First-principles data

Task: estimate the r2SCAN meta-GGA result for a Vac_Pd⁰ center (site 1 of 2) in IrPd3 (No. 139) (simulation box of 32 atoms).
Answer: mean outward NN displacement Δr around the defect -0.051 angstrom and maximum atomic displacement in the host lattice 0.090 angstrom